Simulation summary

At the HSE06-D3(BJ)//r2SCAN+rVV10 level, a full inhibitor layer of isopropanol (bound by iPrOH → C3H7O* + H*, opening a bond of the surface) on amorphous Si$_3$N$_4$ surface with 4.3 NH$_2$ nm⁻² and 4.3 NH nm⁻² (1.16 nm² cell, 1.7 molecules per nm²) (remark: r2SCAN+rVV10 missed its lab check on layers' densities and losses; one more molecule would fit; one patch of a glass that a learned potential made; sensitive to the site; the slab has a lower form; this layer may not form) shows a mean reaction energy per molecule of -1.66 eV and a reaction energy of putting back the most weakly held molecule of -1.50 eV.